Computed values

Within r2SCAN, the NiAs-type AlAs (21-30) surface is found to have an electron work function of 5.38 eV.
the InPt7Ca2P3 (116) surface [I-4m2] was studied in r2SCAN, where its electron work function equals 4.38 eV.
Within r2SCAN, the W2B (211) surface [I4/mcm] is found to have an electron work function of 4.79 eV.
Within r2SCAN, the SnYGe (151) surface [Cmcm] is found to have an electron work function of 3.60 eV.